bare Co(0001) surface, reaction [C6H17N2Si]* + Hf(NMe2)4 → NMe2* + [C6H17N2Si]Hf(NMe2)3* (Hf(NMe2)4 = tetrakis(dimethylamido)hafnium) at a full inhibitor layer of bis(dimethylamino)dimethylsilane (bound by SiMe2(NMe2)2 → SiC6H17N2* + ½ H2; 0.7 per nm²), 1.47 nm² cell, gas at 10 Pa by transition-state theory on rev-vdW-DF2//r2SCAN+rVV10 (remark: not checked against measurements; from a constrained structure, not a true saddle; with estimated vibrations) => log10 of the rate constant of the reaction from the adsorbed state in s⁻¹ (250 °C) -13.1
clean Si(001)-2×1 with −3.0% in-plane biaxial strain, reaction Sb (adatom) + Si (top layer) → Sb (top layer) + Si (adatom) (an adatom's exchange into the top layer), 2.22 nm² cell by r2SCAN+rVV10 => zero-point correction to the activation barrier -0.03 eV, zero-point correction to the reaction energy 0.00 eV
3C-SiC (space group F-43m) with 1.56% of the C atoms replaced by Bi (7.6×10²⁰ cm⁻³), periodic array of neutral dopants, at the undoped r2SCAN lattice by DFT-r2SCAN (remark: not checked against measurements) => change from spin-orbit coupling in the Fermi level's depth in the band (undoped host with as many electrons in rigid bands) 0.000 eV
single Rh atom on suspended monolayer h-BN with a six-atom nanopore (one ring missing), where it lands, in a periodic sheet of 66 atoms by HSE06+rVV10 on r2SCAN+rVV10 geometries => highest filled level relative to the vacuum (on the atom's side) -5.64 eV, lowest empty level relative to the vacuum (on the atom's side) -2.88 eV
the reaction CH3C(CH)(CH3)NH2* + O* → CH3C(C)(CH3)NH2* + OH* on Ru(0001) by RPBE//rev-vdW-DF2 => activation barrier from the separately adsorbed reactants 1.40 eV
H-covered InP(001)-2×2, reaction Zn(C2H5)2(g) + H* → ZnC2H5* + C2H6(g) (exchange with a surface group; the molecule's C atom bonds to the surface group's H atom, and the rest of the molecule stays on the surface) at a surface P atom, one H on each dimer, 1.39 nm² cell by HSE06-D3(BJ)//r2SCAN+rVV10 (remark: not checked against measurements) => activation barrier (from the adsorbed state) 1.04 eV, transition-state energy (relative to the separated reactants) 0.15 eV, reverse barrier (from the adsorbed products) 1.93 eV, overall barrier (largest rise from any state to a later one, desorption included) 1.04 eV
the gas-phase reaction Zn(iBu)Cl → ZnCl + iBu by a collision-limit estimate on ωB97M-V//PBE0-D3(BJ) (remark: not checked against measurements) => log10 of an upper bound on the high-pressure rate constant in s⁻¹ (200 °C) -14.1, log10 of an upper bound on the high-pressure rate constant in s⁻¹ (300 °C) -8.2, log10 of an upper bound on the high-pressure rate constant in s⁻¹ (400 °C) -4.1
In-Ga-Zn oxide (amorphous, 3:2:1 metal atomic ratio), O atom (bonded to 1 In, 1 Ga and 1 Zn; to 2 In, 1 Ga and 1 Zn without the defect; 2.04 Å from the defect) at an O vacancy (charge +2; the missing O was bonded to 3 In and 1 Ga; nearest metals Ga at 2.1 Å, In at 2.3 Å, In at 2.4 Å, In at 2.8 Å and Zn at 2.9 Å) by DFT-r2SCAN (remark: such values missed their lab check; a learned potential made the glass; includes a lasting rearrangement of the glass) => quadrupole coupling C_Q of ¹⁷O 4.87 MHz, field-gradient asymmetry η 0.54
CF2 adsorbed on fluorinated bixbyite In2O3(111), with 3.4 bridging F per nm², coverage 0.56 per nm², intact by r2SCAN+rVV10 (remark: electrons probably enter the slab's conduction band, so it's sensitive to the cell and method; at best metastable, as a reacted form is lower in r2SCAN+rVV10; a bond of the surface opens) => shortest bond from adsorbate C to surface O 1.30 Å, largest change in C-F bond length on adsorption 0.082 Å
H⁺ release from aqueous [Co(CH2N5)(H2O)5]⁺ with elimination of H2O to form dissolved [Co(CH2N5)(OH)(H2O)3], ligand, in any protonation state: 5-aminotetrazolate by PBE0-D3(BJ)/SMD//B3LYP-D4 with no outer waters and a literature proton hydration energy (remark: the same calculation in ωB97M-V/SMD missed its lab check; the method's mean absolute error on like measurements is 4.1 log units) => pKa at 25 °C 10.7
K atom dissolved interstitially in amorphous Si4O5N2, charge +1, mean over cells' lowest sites by DFT-r2SCAN (remark: this method missed its lab check; a learned potential made the glass) => distance from K to its nearest atom 2.71 Å
B1 MgO, P at the O position (P_O), charge +1, spin 1, about D3d symmetry, nucleus: Mg with 5 O at 1.93 to 2.15 Å and 1 P at 2.35 Å, 2.35 Å from the atom with the most spin, mean of 6 alike by DD-PBE0 on HSE06 geometries (remark: the isotropic part lacks core polarization) => isotropic ²⁵Mg hyperfine coupling a -1.78 MHz, axial ²⁵Mg hyperfine coupling b (A∥ = a + 2b) -0.78 MHz